Relaxed structures from a DFT study of these cases:
- a C dangling bond (backed by three Si) with added OH near the interface of Al2O3 on 4H-SiC(0001)
- a C dangling bond (backed by three Si) near the interface of Al2O3 on 4H-SiC(0001)

They can include metastable forms and reference structures, such as a clean host or a free molecule. Learned potentials proposed many of the starting structures, and made any amorphous part.

A periodic cell (Al50C75H4O82Si75, charge +1, net moment 1 μB), relaxed in r2SCAN:
286
Lattice="11.0974 0 0 -0.4268 11.0892 0 0.2194 0.2714 24.2736" pbc="T T T"
C 8.197 0.82 0.107
C 7.338 3.785 0.149
C 0.065 0.083 0.243
C 10.34 3.15 0.169
C 4.315 4.501 0.177
C 6.5 6.705 0.198
C 0.482 8.295 0.2
C 5.614 9.685 0.238
C 5.203 1.574 0.329
C 1.326 5.305 0.337
C 3.488 7.619 0.344
C 8.676 8.926 0.265
C 2.619 10.574 0.35
C 2.241 2.413 0.36
C 9.538 6.014 0.418
Si 6.515 0.308 0.822
Si 0.478 1.877 0.791
Si 8.63 2.554 0.754
Si 5.642 3.322 0.843
Si 4.774 6.246 0.782
Si 6.903 8.444 0.816
Si 7.753 5.484 0.858
Si 1.749 7.092 0.854
Si 0.918 9.963 0.927
Si 9.012 10.71 0.852
Si 3.526 1.153 1.018
Si 2.683 4.114 1.005
Si 9.962 7.767 0.986
Si 3.959 9.299 0.972
Si 10.773 4.743 1.082
C 6.495 0.346 2.74
C 0.511 1.826 2.72
C 8.626 2.561 2.697
C 5.637 3.319 2.747
C 4.763 6.273 2.713
C 6.925 8.47 2.729
C 9.04 10.693 2.748
C 2.645 4.072 2.844
C 7.774 5.511 2.752
C 1.786 7.018 2.765
C 9.915 7.736 2.833
C 3.919 9.27 2.831
C 0.941 9.969 2.798
C 3.501 1.119 2.851
C 10.761 4.771 2.893
Si 1.781 0.605 3.421
Si 9.893 1.334 3.372
Si 6.924 2.071 3.367
Si 3.948 2.841 3.448
Si 9.027 4.266 3.419
Si 6.053 5.042 3.383
Si 3.076 5.805 3.423
Si 8.188 7.239 3.403
Si 5.209 7.995 3.384
Si 2.219 8.739 3.434
Si 10.323 9.477 3.425
Si 7.336 10.198 3.386
Si 4.375 10.969 3.446
Si 0.944 3.529 3.453
Si 0.1 6.515 3.461
C 1.781 0.594 5.306
C 9.894 1.334 5.278
C 6.908 2.07 5.273
C 3.93 2.821 5.323
C 0.939 3.533 5.326
C 9.031 4.279 5.305
C 6.049 5.036 5.281
C 3.067 5.78 5.311
C 0.086 6.505 5.332
C 8.184 7.241 5.293
C 5.199 7.984 5.285
C 2.211 8.722 5.319
C 10.32 9.47 5.306
C 7.332 10.197 5.283
C 4.351 10.952 5.322
Si 6.486 0.344 5.925
Si 3.491 1.089 5.938
Si 0.5 1.814 5.94
Si 8.605 2.557 5.924
Si 5.641 3.31 5.926
Si 2.643 4.048 5.945
Si 10.745 4.772 5.94
Si 7.755 5.52 5.926
Si 4.775 6.266 5.933
Si 9.89 7.74 5.931
Si 6.903 8.474 5.925
Si 3.922 9.218 5.939
Si 0.929 9.955 5.939
Si 9.035 10.699 5.92
Si 1.788 7 5.958
C 6.472 0.333 7.804
C 3.485 1.078 7.815
C 0.502 1.805 7.819
C 8.597 2.55 7.81
C 5.635 3.303 7.809
C 2.638 4.035 7.826
C 10.741 4.765 7.819
C 7.759 5.517 7.805
C 4.77 6.255 7.818
C 1.783 6.982 7.836
C 9.887 7.736 7.804
C 6.895 8.469 7.808
C 3.914 9.21 7.828
C 0.93 9.938 7.818
C 9.032 10.692 7.804
Si 8.165 0.822 8.444
Si 5.198 1.573 8.432
Si 10.306 3.031 8.438
Si 9.462 6.015 8.448
Si 8.599 8.963 8.442
Si 10.744 11.164 8.447
Si 2.211 2.308 8.453
Si 7.334 3.807 8.46
Si 4.349 4.529 8.451
Si 1.349 5.255 8.466
Si 6.479 6.742 8.459
Si 3.488 7.484 8.469
Si 0.493 8.211 8.457
Si 5.622 9.7 8.467
Si 2.629 10.444 8.464
C 8.142 0.807 10.337
C 5.19 1.577 10.301
C 10.29 3.007 10.312
C 4.344 4.515 10.345
C 9.471 6.018 10.318
C 6.479 6.73 10.338
C 0.493 8.189 10.343
C 8.59 8.96 10.315
C 10.745 11.141 10.331
C 2.213 2.305 10.356
C 7.337 3.815 10.375
C 1.34 5.229 10.367
C 3.474 7.475 10.365
C 5.612 9.692 10.369
C 2.622 10.446 10.364
Si 0.492 1.787 10.915
Si 8.579 2.523 10.902
Si 5.635 3.289 10.934
Si 9.014 10.673 10.914
Si 6.429 0.331 10.987
Si 3.498 1.085 10.96
Si 2.637 4.026 10.951
Si 10.701 4.74 10.952
Si 7.794 5.56 11.031
Si 4.781 6.248 10.962
Si 1.762 6.947 10.966
Si 9.869 7.738 10.961
Si 6.891 8.447 11.002
Si 3.906 9.2 10.972
Si 0.921 9.899 10.972
H 0.52 1.75 12.391
O 10.571 4.626 12.531
H 4.758 6.217 12.452
O 6.217 0.435 12.629
O 3.628 1.169 12.637
O 8.463 2.444 12.565
O 5.614 3.192 12.605
O 2.777 4.014 12.63
O 1.802 6.888 12.62
O 9.738 7.891 12.612
O 6.919 8.307 12.598
O 3.833 9.314 12.609
O 0.883 9.677 12.613
O 9.07 10.725 12.551
O 7.978 5.712 12.657
Al 8.096 7.397 13.549
Al 4.263 10.865 13.494
Al 4.03 2.887 13.553
Al 6.89 2.279 13.724
Al 9.354 4.019 13.655
Al 1.936 8.429 13.706
Al 10.128 9.405 13.692
Al 9.559 0.999 13.793
Al 2.523 5.348 13.965
O 10.326 2.562 14.186
O 10.453 11.065 14.448
O 7.948 0.983 14.622
O 5.091 1.871 14.637
O 7.711 3.706 14.576
O 8.673 8.876 14.629
O 2.67 10.066 14.601
O 3.911 4.326 14.739
O 2.817 7.008 14.729
O 0.404 8.693 14.769
Al 1.06 10.967 14.918
O 2.01 1.578 14.966
O 1.239 4.465 14.978
O 9.732 5.186 15.004
Al 0.699 2.713 15.127
O 7.597 6.772 15.214
O 5.113 10.439 15.15
Al 7.937 5.084 15.677
Al 6.653 11.15 15.799
Al 0.083 5.41 15.969
Al 3.761 9.551 16.043
Al 8.084 8.339 16.204
Al 4.671 1.293 16.259
Al 4.392 4.303 16.43
Al 2.784 7.092 16.488
O 0.91 6.807 16.613
Al 0.308 8.518 16.589
O 10.95 2.283 16.708
O 0.52 10.541 16.657
O 6.172 4.315 16.774
O 4.47 7.967 16.766
O 2.223 8.79 16.807
O 6.34 1.327 16.911
O 7.361 9.982 16.901
O 3.958 2.683 17.149
O 3.425 11.017 17.062
O 3.217 5.458 17.234
O 9.627 8.264 17.207
O 8.88 5.006 17.27
Al 0.208 0.809 17.601
O 0.311 4.623 17.617
O 7.211 7.416 17.643
Al 6.809 2.892 17.69
Al 10.009 3.499 17.779
Al 1.883 10.251 17.909
O 8.484 2.578 18.116
Al 5.567 7.764 18.127
Al 8.597 6.466 18.229
Al 1.846 5.103 18.375
O 1.805 0.889 18.477
Al 3.168 2.018 18.597
O 9.588 11.193 18.586
O 0.488 8.995 18.7
Al 7.116 10.26 18.691
O 5.531 9.428 18.871
Al 9.834 8.923 19.054
O 2.297 3.488 19.203
O 10.56 2.651 19.334
O 6.047 3.362 19.335
O 2.788 9.58 19.271
O 5.169 6.475 19.431
O 4.487 1.09 19.516
Al 9.122 1.437 19.452
O 9.757 7.038 19.473
O 7.321 0.75 19.577
O 7.832 5.507 19.559
O 1.775 6.397 19.578
O 8.126 9.178 19.613
Al 4.257 10.386 19.625
Al 6.22 5.05 19.858
Al 1.548 8.322 20.017
Al 0.916 2.981 20.221
Al 5.885 1.94 20.432
Al 9.024 6.05 20.757
Al 4.298 6.92 20.956
O 10.098 9.611 20.966
O 2.92 7.926 21.129
O 9.634 1.048 21.22
O 1.469 1.53 21.152
O 0.622 4.421 21.179
Al 1.659 5.982 21.409
Al 8.42 9.079 21.432
O 1.297 9.798 21.434
O 4.427 10.236 21.394
Al 10.852 11.278 21.387
O 4.456 2.559 21.597
O 3.496 5.427 21.55
O 0.442 7.362 21.623
O 9.113 4.475 21.715
O 6.338 5.047 21.733
O 8.15 7.276 21.655
O 7.159 2.213 21.785
O 5.601 7.792 21.806
O 7.17 10.244 22.002
Al 3.011 1.534 22.124
Al 2.904 9.505 22.111
Al 8.247 0.827 22.36
Al 7.581 3.847 22.433
Al 6.751 6.706 22.54
Al 0.015 8.95 22.527
Al 4.046 4.098 22.599
Al 5.587 9.499 22.566
Al 10.733 4.417 22.694
H 10.704 6.77 22.866
O 9.279 8.999 23.133
O -0.151 11.055 23.115
O 2.805 11.119 23.123
O 2.682 2.91 23.187
O 1.346 5.336 23.208
O 10.03 6.132 23.246
O 3.778 8.548 23.312
H 5.386 1.812 23.511

A periodic cell (Al50C75H4O82Si75, charge +1, net moment 1 μB), relaxed in HSE06:
286
Lattice="11.0974 0 0 -0.4268 11.0892 0 0.2194 0.2714 24.2736" pbc="T T T"
C 8.188 0.806 0.115
C 0.065 0.067 0.235
C 10.332 3.127 0.176
C 7.332 3.773 0.157
C 4.298 4.491 0.189
C 6.512 6.686 0.216
C 0.494 8.309 0.213
C 5.611 9.669 0.242
C 5.197 1.565 0.338
C 1.302 5.322 0.332
C 8.675 8.917 0.266
C 2.62 10.563 0.341
C 2.231 2.399 0.362
C 9.565 6.003 0.369
C 3.493 7.609 0.35
Si 6.505 0.297 0.833
Si 0.471 1.857 0.797
Si 8.619 2.537 0.767
Si 4.77 6.236 0.799
Si 6.905 8.434 0.827
Si 5.63 3.31 0.859
Si 7.753 5.455 0.889
Si 1.748 7.1 0.871
Si 0.921 9.966 0.943
Si 9.008 10.697 0.855
Si 3.518 1.142 1.025
Si 2.666 4.09 1.025
Si 9.968 7.757 0.976
Si 3.954 9.29 0.983
Si 10.76 4.697 1.102
C 6.492 0.335 2.744
C 0.507 1.814 2.722
C 8.621 2.549 2.703
C 4.761 6.262 2.721
C 6.925 8.459 2.733
C 9.04 10.684 2.748
C 5.633 3.31 2.755
C 7.773 5.498 2.766
C 1.783 7.011 2.772
C 9.914 7.723 2.829
C 3.917 9.262 2.838
C 0.941 9.964 2.808
C 3.498 1.109 2.857
C 2.638 4.063 2.855
C 10.756 4.758 2.903
Si 1.778 0.597 3.429
Si 9.89 1.323 3.377
Si 6.919 2.06 3.373
Si 9.021 4.252 3.432
Si 6.047 5.032 3.393
Si 3.071 5.798 3.428
Si 8.189 7.232 3.406
Si 5.206 7.987 3.387
Si 2.216 8.732 3.441
Si 10.321 9.466 3.424
Si 7.334 10.189 3.388
Si 3.943 2.831 3.454
Si 0.939 3.514 3.462
Si 0.096 6.508 3.462
Si 4.37 10.96 3.451
C 1.78 0.588 5.31
C 9.893 1.326 5.279
C 6.907 2.062 5.274
C 3.928 2.814 5.326
C 0.937 3.525 5.331
C 9.029 4.27 5.31
C 6.048 5.029 5.285
C 3.066 5.772 5.312
C 0.085 6.497 5.332
C 8.184 7.234 5.293
C 5.198 7.977 5.285
C 2.209 8.715 5.322
C 10.319 9.462 5.304
C 7.331 10.189 5.281
C 4.35 10.945 5.324
Si 6.485 0.336 5.923
Si 3.49 1.082 5.938
Si 0.499 1.805 5.942
Si 8.604 2.547 5.925
Si 5.64 3.302 5.926
Si 2.643 4.041 5.945
Si 10.744 4.765 5.94
Si 7.754 5.512 5.926
Si 4.774 6.259 5.932
Si 9.89 7.733 5.929
Si 6.902 8.467 5.922
Si 3.922 9.211 5.938
Si 0.929 9.947 5.938
Si 9.034 10.69 5.918
Si 1.787 6.992 5.957
C 6.472 0.328 7.801
C 3.484 1.074 7.813
C 0.501 1.8 7.818
C 8.595 2.545 7.808
C 5.635 3.298 7.808
C 2.637 4.031 7.824
C 10.741 4.76 7.817
C 7.758 5.513 7.802
C 4.769 6.251 7.815
C 1.782 6.977 7.833
C 9.886 7.731 7.8
C 6.894 8.465 7.803
C 3.913 9.206 7.825
C 0.929 9.934 7.815
C 9.03 10.688 7.8
Si 8.165 0.817 8.438
Si 5.198 1.568 8.425
Si 2.211 2.303 8.448
Si 10.305 3.026 8.43
Si 4.349 4.524 8.444
Si 9.462 6.01 8.441
Si 0.493 8.206 8.45
Si 8.599 8.958 8.434
Si 10.744 11.158 8.439
Si 7.336 3.802 8.455
Si 1.349 5.25 8.462
Si 6.48 6.737 8.451
Si 3.488 7.479 8.462
Si 5.622 9.694 8.461
Si 2.629 10.44 8.457
C 8.14 0.805 10.331
C 5.191 1.575 10.294
C 10.289 3.004 10.301
C 4.346 4.513 10.336
C 9.473 6.017 10.311
C 6.48 6.729 10.328
C 0.493 8.187 10.335
C 8.589 8.958 10.306
C 10.745 11.138 10.322
C 2.213 2.304 10.351
C 7.341 3.815 10.369
C 1.34 5.226 10.363
C 3.474 7.473 10.355
C 5.611 9.689 10.363
C 2.621 10.446 10.358
Si 0.49 1.785 10.9
Si 8.579 2.522 10.89
Si 5.638 3.288 10.919
Si 2.64 4.025 10.94
Si 10.699 4.736 10.938
Si 4.78 6.247 10.945
Si 9.868 7.739 10.947
Si 9.014 10.672 10.9
Si 6.426 0.329 10.975
Si 3.499 1.086 10.95
Si 7.795 5.563 11.021
Si 1.763 6.947 10.954
Si 6.891 8.445 10.989
Si 3.903 9.199 10.958
Si 0.919 9.898 10.958
H 0.51 1.748 12.376
H 4.759 6.216 12.434
O 10.566 4.612 12.515
O 9.076 10.724 12.537
O 6.214 0.432 12.617
O 3.635 1.175 12.628
O 8.47 2.443 12.558
O 5.626 3.193 12.593
O 2.792 4.018 12.62
O 7.978 5.725 12.644
O 1.81 6.895 12.608
O 9.74 7.896 12.598
O 6.923 8.309 12.585
O 3.821 9.315 12.597
O 0.881 9.679 12.601
Al 4.05 2.898 13.532
Al 8.102 7.401 13.528
Al 4.264 10.868 13.472
Al 9.366 3.997 13.64
Al 6.897 2.286 13.712
Al 1.949 8.438 13.678
Al 10.128 9.409 13.668
Al 9.554 0.992 13.778
Al 2.529 5.34 13.955
O 10.329 2.547 14.185
O 10.44 11.057 14.443
O 7.943 0.987 14.611
O 5.095 1.885 14.631
O 7.722 3.712 14.567
O 8.685 8.873 14.62
O 2.674 10.059 14.59
O 3.909 4.324 14.736
O 2.82 7.002 14.715
O 0.419 8.721 14.759
Al 1.045 10.936 14.905
O 1.989 1.545 14.981
O 1.248 4.447 14.973
O 9.754 5.166 14.993
Al 0.697 2.695 15.127
O 5.109 10.451 15.141
O 7.624 6.777 15.207
Al 7.986 5.096 15.647
Al 6.647 11.162 15.791
Al 0.099 5.398 15.957
Al 3.761 9.554 16.025
Al 4.666 1.3 16.244
Al 8.095 8.345 16.193
Al 4.379 4.298 16.429
Al 2.783 7.092 16.468
O 0.909 6.808 16.593
Al 0.313 8.522 16.571
O 10.946 2.291 16.718
O 0.508 10.534 16.66
O 6.142 4.307 16.79
O 4.463 7.976 16.767
O 2.22 8.791 16.799
O 6.334 1.333 16.905
O 7.372 9.996 16.889
O 3.425 11.019 17.044
O 3.942 2.678 17.15
O 3.205 5.465 17.239
O 9.633 8.25 17.217
O 8.886 5.022 17.258
Al 0.204 0.811 17.598
O 0.309 4.63 17.612
O 7.211 7.435 17.632
Al 6.795 2.898 17.688
Al 10.005 3.508 17.778
Al 1.898 10.274 17.874
O 8.472 2.604 18.121
Al 5.569 7.775 18.122
Al 8.598 6.482 18.212
Al 1.831 5.115 18.375
O 1.808 0.887 18.469
Al 3.16 2.024 18.6
O 9.581 11.235 18.596
O 0.499 8.998 18.702
Al 7.147 10.267 18.683
O 5.556 9.436 18.87
Al 9.852 8.885 19.067
O 2.28 3.495 19.212
O 2.829 9.58 19.229
O 6.035 3.365 19.345
O 10.542 2.686 19.354
O 5.157 6.484 19.439
O 4.484 1.087 19.523
Al 9.104 1.465 19.45
O 7.807 5.527 19.531
O 9.752 7.025 19.488
O 7.321 0.755 19.572
O 1.723 6.413 19.587
O 8.154 9.185 19.616
Al 4.287 10.391 19.629
Al 6.207 5.055 19.852
Al 1.651 8.379 19.932
Al 0.901 3 20.238
Al 5.868 1.951 20.437
Al 8.975 6.037 20.747
Al 4.314 6.896 20.986
O 10.108 9.633 20.983
O 2.888 7.854 21.136
O 9.597 1.073 21.234
O 1.44 1.523 21.155
O 0.623 4.432 21.22
Al 1.687 5.978 21.409
Al 8.427 9.087 21.443
O 1.321 9.7 21.413
O 4.41 10.184 21.393
Al 10.782 11.32 21.387
O 4.43 2.539 21.605
O 3.493 5.399 21.559
O 9.086 4.466 21.684
O 6.342 5.057 21.726
O 8.156 7.281 21.666
O 7.131 2.214 21.793
O 0.372 7.304 21.766
O 5.609 7.776 21.821
O 7.157 10.241 21.996
Al 2.987 1.512 22.138
Al 2.902 9.46 22.14
Al 8.211 0.827 22.374
Al 7.567 3.846 22.439
H 10.885 6.848 22.455
Al 4.03 4.068 22.619
Al 6.766 6.7 22.56
Al 0.011 9.033 22.585
Al 5.586 9.483 22.576
Al 10.675 4.427 22.713
O 9.273 9.027 23.141
O -0.112 11.028 23.105
O 2.795 11.089 23.125
O 2.671 2.887 23.203
O 1.342 5.357 23.247
O 10.009 6.056 23.294
O 3.773 8.488 23.312
H 5.381 1.807 23.519

A periodic cell (Al50C75H4O82Si75, charge +1, net moment 1 μB), relaxed in HSE06:
286
Lattice="11.0974 0 0 -0.4268 11.0892 0 0.2194 0.2714 24.2736" pbc="T T T"
C 8.172 0.793 0.127
C 10.316 3.099 0.203
C 7.321 3.746 0.183
C 4.282 4.445 0.184
C 6.519 6.651 0.223
C 5.585 9.623 0.197
C 0.056 0.062 0.289
C 5.176 1.522 0.326
C 1.273 5.273 0.345
C 3.442 7.527 0.303
C 0.433 8.268 0.256
C 8.645 8.915 0.308
C 2.592 10.493 0.296
C 2.219 2.348 0.367
C 9.517 5.987 0.477
Si 6.481 0.262 0.822
Si 0.459 1.847 0.833
Si 8.605 2.519 0.791
Si 4.75 6.191 0.786
Si 6.88 8.399 0.833
Si 5.609 3.272 0.852
Si 7.707 5.408 0.947
Si 1.704 7.044 0.884
Si 3.925 9.22 0.93
Si 8.983 10.688 0.885
Si 3.495 1.085 1.002
Si 2.636 4.062 1.008
Si 9.922 7.748 1.039
Si 0.901 9.927 0.968
Si 10.746 4.659 1.131
C 6.47 0.297 2.735
C 0.491 1.792 2.748
C 8.602 2.523 2.723
C 4.743 6.226 2.716
C 6.9 8.435 2.739
C 3.478 1.064 2.841
C 5.612 3.274 2.753
C 2.619 4.029 2.85
C 7.743 5.468 2.808
C 1.751 6.976 2.784
C 3.892 9.211 2.798
C 0.921 9.935 2.825
C 9.022 10.668 2.771
C 10.734 4.731 2.93
C 9.884 7.707 2.877
Si 1.762 0.569 3.438
Si 9.872 1.304 3.398
Si 6.896 2.028 3.374
Si 3.921 2.794 3.443
Si 6.017 4.996 3.407
Si 3.049 5.763 3.425
Si 8.159 7.208 3.431
Si 5.183 7.95 3.381
Si 2.195 8.695 3.439
Si 10.3 9.447 3.45
Si 7.313 10.162 3.395
Si 4.347 10.915 3.432
Si 0.926 3.491 3.478
Si 9 4.224 3.455
Si 0.071 6.482 3.485
C 1.764 0.563 5.316
C 9.876 1.305 5.294
C 6.888 2.032 5.277
C 3.909 2.783 5.32
C 0.921 3.503 5.343
C 9.01 4.245 5.329
C 6.025 5 5.295
C 3.048 5.745 5.312
C 0.064 6.474 5.35
C 8.161 7.211 5.312
C 5.178 7.951 5.282
C 2.193 8.689 5.321
C 10.302 9.443 5.323
C 7.313 10.164 5.287
C 4.331 10.911 5.311
Si 6.464 0.308 5.923
Si 3.476 1.054 5.935
Si 8.584 2.522 5.936
Si 5.62 3.272 5.927
Si 2.629 4.014 5.946
Si 7.733 5.488 5.936
Si 4.754 6.234 5.934
Si 9.871 7.712 5.942
Si 6.88 8.444 5.93
Si 3.904 9.183 5.937
Si 0.915 9.923 5.944
Si 9.015 10.669 5.929
Si 0.484 1.783 5.95
Si 10.727 4.741 5.953
Si 1.771 6.967 5.96
C 6.453 0.304 7.803
C 3.472 1.053 7.811
C 0.487 1.782 7.824
C 8.579 2.523 7.817
C 5.62 3.276 7.809
C 2.625 4.01 7.824
C 10.726 4.74 7.827
C 7.742 5.494 7.809
C 4.755 6.232 7.817
C 1.768 6.957 7.835
C 9.871 7.714 7.81
C 6.877 8.445 7.811
C 3.897 9.184 7.824
C 0.917 9.913 7.82
C 9.013 10.668 7.807
Si 8.146 0.796 8.444
Si 5.184 1.548 8.428
Si 2.2 2.283 8.45
Si 10.29 3.007 8.438
Si 4.336 4.504 8.442
Si 9.447 5.993 8.446
Si 8.583 8.94 8.441
Si 10.73 11.139 8.439
Si 7.321 3.784 8.458
Si 1.338 5.231 8.463
Si 6.466 6.717 8.457
Si 3.474 7.459 8.462
Si 0.482 8.186 8.455
Si 5.603 9.672 8.466
Si 2.619 10.422 8.457
C 8.122 0.788 10.335
C 5.182 1.56 10.295
C 10.276 2.99 10.31
C 4.336 4.497 10.331
C 9.463 6.008 10.312
C 6.47 6.712 10.335
C 0.489 8.172 10.342
C 8.576 8.945 10.313
C 10.732 11.125 10.316
C 2.203 2.288 10.353
C 7.331 3.805 10.368
C 1.333 5.212 10.361
C 3.462 7.453 10.355
C 5.59 9.666 10.368
C 2.615 10.435 10.356
Si 0.479 1.77 10.899
Si 8.562 2.509 10.892
Si 5.63 3.275 10.913
Si 2.632 4.011 10.939
Si 10.693 4.729 10.933
Si 4.77 6.228 10.944
Si 0.912 9.892 10.946
Si 9.003 10.663 10.9
Si 6.407 0.305 10.981
Si 3.493 1.076 10.955
Si 7.79 5.552 11.027
Si 1.756 6.928 10.961
Si 9.862 7.73 10.952
Si 6.877 8.43 10.991
Si 3.881 9.177 10.959
H 0.505 1.724 12.373
H 4.742 6.198 12.434
O 10.577 4.647 12.512
O 9.08 10.739 12.533
O 6.179 0.37 12.614
O 3.633 1.172 12.632
O 8.447 2.44 12.554
O 5.622 3.199 12.582
O 2.786 4.024 12.616
O 1.834 6.88 12.621
O 9.749 7.904 12.602
O 6.907 8.294 12.586
O 3.753 9.276 12.611
O 0.892 9.697 12.587
O 7.997 5.72 12.652
Al 4.041 2.925 13.535
Al 8.114 7.428 13.529
Al 4.237 10.854 13.475
Al 9.363 4.068 13.636
Al 6.9 2.34 13.73
Al 2.019 8.494 13.651
Al 10.151 9.445 13.663
Al 9.558 1.036 13.751
Al 2.548 5.417 13.92
O 10.328 2.601 14.137
O 10.456 11.108 14.421
O 7.951 1.022 14.6
O 5.133 1.957 14.625
O 7.734 3.756 14.558
O 8.684 8.914 14.586
O 2.708 10.134 14.602
O 3.931 4.392 14.708
O 2.869 7.083 14.712
O 0.475 8.791 14.743
O 2.006 1.631 14.916
O 1.264 4.526 14.943
Al 1.066 11.013 14.88
O 9.763 5.218 15.004
Al 0.704 2.774 15.062
O 7.631 6.82 15.214
O 5.114 10.511 15.163
Al 7.965 5.131 15.652
Al 6.674 11.197 15.788
Al 0.127 5.471 15.94
Al 3.782 9.622 16.068
Al 4.721 1.345 16.222
Al 8.126 8.394 16.175
Al 4.423 4.366 16.393
Al 2.817 7.154 16.466
Al 0.367 8.607 16.541
O 10.942 2.37 16.642
O 0.947 6.881 16.577
O 0.549 10.638 16.642
O 6.195 4.372 16.753
O 4.493 8.027 16.817
O 2.266 8.868 16.849
O 6.377 1.382 16.896
O 7.36 10.02 16.893
O 4.018 2.745 17.112
O 9.699 8.466 17.086
O 3.431 11.114 17.051
O 8.867 5.031 17.249
O 3.239 5.518 17.222
Al 0.2 0.917 17.563
O 0.329 4.692 17.598
Al 6.82 2.953 17.674
Al 10.025 3.556 17.731
O 7.256 7.469 17.662
Al 1.883 10.403 17.883
O 8.497 2.648 18.096
Al 5.602 7.793 18.177
Al 8.541 6.418 18.263
O 1.799 1.054 18.421
Al 1.876 5.129 18.354
Al 3.248 2.066 18.545
O 9.597 11.278 18.551
O 0.535 9.03 18.686
Al 7.15 10.311 18.687
Al 9.859 8.931 18.868
O 5.561 9.472 18.908
O 2.356 3.524 19.177
O 10.604 2.656 19.256
O 6.101 3.422 19.345
O 9.751 7.144 19.306
Al 9.111 1.509 19.4
O 2.688 9.917 19.354
O 4.554 1.146 19.489
O 5.31 6.466 19.484
O 7.351 0.805 19.563
O 1.751 6.374 19.631
O 8.239 9.289 19.605
O 7.999 5.491 19.654
Al 4.29 10.434 19.674
Al 6.369 5.082 19.911
Al 1.736 8.38 19.887
Al 0.996 2.846 20.119
Al 5.894 2.004 20.429
O 3.315 8.074 20.69
Al 9.316 6.164 20.771
Al 4.439 6.879 21.048
O 1.483 1.388 21.107
O 10.186 9.798 21.094
O 9.562 1.24 21.236
O 0.732 4.11 21.277
Al 1.614 5.689 21.343
Al 11.089 0.395 21.445
O -0.046 6.609 21.436
Al 8.518 9.154 21.411
O 4.482 10.293 21.447
O 4.419 2.537 21.598
O 3.475 5.423 21.582
O 8.297 7.348 21.637
O 1.335 9.065 21.586
O 9.161 4.5 21.741
O 7.122 2.284 21.808
O 6.406 5.127 21.76
O 5.741 7.849 21.852
O 7.249 10.326 21.958
Al 3.012 1.446 22.128
Al 3.007 9.307 22.066
Al 8.199 0.918 22.383
H 10.831 6.725 22.389
Al 7.623 3.909 22.455
Al 6.914 6.759 22.55
Al 5.729 9.563 22.5
Al 3.989 4.044 22.623
Al 10.71 4.397 22.724
Al -0.032 9.223 22.73
O 2.731 10.969 23.069
O -0.077 11.088 23.128
O 2.656 2.813 23.2
O 1.273 5.35 23.226
O 3.589 8.093 23.178
O 9.263 9.087 23.184
O 9.964 6.046 23.45
H 5.37 1.779 23.507
